With r2SCAN+U, we obtain for triclinic PbLa16Ni7Ir8O48 [P-1, No. 2] a volume per atom of 12.6 Å³ per atom.
Calculations on orthorhombic Mn2GaB2 [Cmmm, No. 65] with DFT (r2SCAN) yield a formation energy of -0.29 eV/atom.
Calculations on F at an interstitial site (F(i)) in tetragonal GdZrCu4Si4 [P4/mmm, No. 123] with DFT (r2SCAN) yield an excess volume of the cell with one added F atom over the pristine cell of 14.3 Å^3 and a ΔM_tot of the cell on adding one F atom of 0.07 Bohr magnetons.
With the study of adsorption in HSE06 (starting from r2SCAN's structures), we obtain for the (015) surface of La2CuInSe5 [Pnma] an oxygen adsorption energy calculated with the HSE06 hybrid functional of 1.00 eV, a sulfur adsorption energy calculated with the HSE06 hybrid functional of -0.03 eV and a ΔΔE_ads(O − S) from HSE06 hybrid DFT of 1.03 eV.
Calculations on double perovskite NaBa2ReO6 with hybrid DFT (HSE06) yield a calculated E_gap of 3.30 eV.
With HSE06 with spin-orbit coupling where it matters, over all directions, we obtain for Mg2VN3 [Cmc21] an electron effective mass of 1.27 m0.
With DFT (r2SCAN), we obtain for Cu3NbTe2S2 [Cmm2] a formation energy of -0.54 eV/atom.
With r2SCAN+U, we obtain for the (101) face of rutile SnO2 an ionization energy of 7.49 eV. In the lab, SnO2 (P42/mnm) shows an ionisation energy of 8.6 eV.
With DFT (r2SCAN), we obtain for the (107) face of tetragonal Ti4In3 [I4/mmm, No. 139] (slab: large) a DFT-r2SCAN adsorption energy of atomic fluorine of -2.833 eV.
Calculations on trigonal ordered Mg0.2Zn0.8S [P3m1, No. 156] with DFT (r2SCAN) yield a net magnetization of 0.00 Bohr magnetons per atom.
With DFT (r2SCAN), we obtain for the (114) surface of CuHg2BS4 [I-4] a surface energy σ of 0.40 J/m^2.
With r2SCAN+U+rVV10, we obtain for monoclinic CrICl2 [C2/m, No. 12] a maximum on-site magnetic moment of 2.83 Bohr magnetons, a magnetization of 0.00 T and a FM stabilisation energy against the most favourable competing order of -1 meV per magnetic atom.
Calculations on monoclinic In15SbTe8Se16 [Cm, No. 8] with HSEsol yield a volume per atom of 33.8 Å³ per atom.
Calculations on Ca on Sc's site in YSc3O6 [P21/m] with r2SCAN, against HSE06's band edges yield an energy of the defect's acceptor level (E_VBM = 0) of 0.54 eV and a deepest defect level measured from the nearest band edge of 0.54 eV.
Calculations on KCu3Sb2 [C2/m] with r2SCAN, from the Fermi surface yield a mean free-carrier plasma frequency ω_pl of 3.66 eV.
Calculations on tetragonal Ag16Mg7CdGe8O32 [I-4, No. 82] with DFT (r2SCAN) yield a formation energy of -1.43 eV/atom.
Calculations on double perovskite Ca2MnReO6 [P2_1/c, No. 14] with DFT (r2SCAN) yield a net magnetization of 0.00 Bohr magnetons per atom.
Calculations on the (20-1) face of monoclinic NbSe3 [P2_1/m, No. 11] with r2SCAN+rVV10 yield a surface energy σ of 0.30 J/m^2.
With r2SCAN+rVV10, we obtain for monoclinic AgSn2As3 [Cc, No. 9] a ρ of 5.75 g/cm^3, a ΔE vs. competing phases of 39 meV/atom, an atomization energy per atom of 3.22 eV/atom and a D(E_F) of 0.01 per eV per atom.
With DFT (r2SCAN), we obtain for Ti4CO [R-3m] a modulus of rigidity of 36 GPa and a Young's modulus (Y) of 100 GPa.
With r2SCANh, we obtain for rhombohedral MnSn7O16 [R-3, No. 148] (remark: the magnetic order is undecided) a net magnetization of 0.12 Bohr magnetons per atom.
Calculations on tetragonal Mg4Cu [I4/m, No. 87] with DFT (r2SCAN) yield a modulus of rigidity of 23 GPa and a Young's modulus (Y) of 60 GPa.
With the study of doping limits (r2SCAN+rVV10, against HSE06's band edges), we obtain for tetradymite-type Sb2Te2Se [R-3m, No. 166] a CBM energy minus n-type Fermi-level pinning energy of 0.03 eV, a Fermi-level limit for hole doping, measured upward from the top of the valence band of -0.55 eV and a min(n-type doping limit below CBM, p-type doping limit above VBM) of -0.55 eV.
With hybrid DFT (HSE06), we obtain for orthorhombic CaB5O7F3 [Cmc2_1, No. 36] a calculated smallest direct gap of 8.78 eV.